Within r2SCAN, for one domain at 0 K, hexagonal K$_{2}$GeF$_{6}$ (potassium hexafluorogermanate) [#186] is found to have an abs(d$_{33}$) of 1.7 pC/N.